Computed values

| Crystal | Space group | Case | Theory | Remark | Result |
|---|---|---|---|---|---|
| WO3 | P4/nmm | +1.5% shear strain between [001] and [100] | GAM | - | E_strained − E_unstrained 0.386 meV per atom; shear stress τ 0.621 GPa |
| Ge2 S2 Se1 Te1 | Pm, no. 6 | under biaxial strain of +1.5% in the (100) plane | rev-vdW-DF2 | doubtful | E_strained − E_unstrained 3.768 meV per atom |
| A15 Nb₃Ge | - | (111)-plane biaxial strain: -1.5%, cell clamped out of plane | PET-MAD-S 1.6 (machine-learned potential) | - | E_strained − E_unstrained 7.073 meV per atom; direction-averaged in-plane stress σip (positive for tension) -4.491 GPa |
| magnesium zinc oxide Mg₃ZnO₄ | Pmmm, no. 47 | under biaxial strain of +1% in the (100) plane | PET-OMat-S+D3(BJ) (machine-learned potential) | - | E_strained − E_unstrained 2.142 meV per atom; direction-averaged in-plane stress σip (positive for tension) 3.577 GPa |
| tantalum iridium ruthenium germanide Ta₂Ir₅RuGe₄ | I4/mmm, no. 139 | under biaxial strain of +2.4% in the (001) plane | HSE06 hybrid DFT | doubtful | E_strained − E_unstrained 23.18 meV per atom |
| Nb2MoTe6 | C2/m | +1% biaxial strain in the (100) plane | r²SCAN+D3(BJ) | - | E_strained − E_unstrained 1.113 meV per atom; direction-averaged in-plane stress σip (positive for tension) 0.772 GPa |
| Pt-Ni compound Pt₄Ni₅ | I4/mmm, no. 139 | under biaxial strain of +0.8% in the (001) plane | MEAM (force field) | - | E_strained − E_unstrained 1.220 meV per atom; direction-averaged in-plane stress σip (positive for tension) 1.875 GPa |
| erbium cobalt carbide ErCoC | P4₂/mmc, no. 131 | +1.6% axial strain in the [100] direction | MACE-MPA-0 (machine-learned potential) | - | E_strained − E_unstrained 3.675 meV per atom; uniaxial stress σ (positive in tension) 4.926 GPa |
| Ge1 Si5 | P3m1, no. 156 | uniaxially strained by +2.4% along [112̄0], zero transverse strain | Tersoff (force field) | - | E_strained − E_unstrained 6.136 meV per atom; uniaxial stress σ (positive in tension) 3.959 GPa |
| As1 Ru1 Se1 | P2₁, no. 4 | (001)-plane biaxial strain: +3%, cell clamped out of plane | PET-OMAD-S (machine-learned potential) | - | E_strained − E_unstrained 32.23 meV per atom; direction-averaged in-plane stress σip (positive for tension) 9.179 GPa |
| Ba2CuAgSb2 | P-6m2 | +1% uniaxial strain along [11-20] | PET-MAD-S 1.6 (machine-learned potential) | - | E_strained − E_unstrained 0.802 meV per atom; uniaxial stress σ (positive in tension) 0.805 GPa |
| Cd1 Hg1 Se1 Te1 | P3m1, no. 156 | +1.2% axial strain in the [11̄00] direction | Stillinger-Weber (force field) | - | E_strained − E_unstrained 0.753 meV per atom; uniaxial stress σ (positive in tension) 0.659 GPa |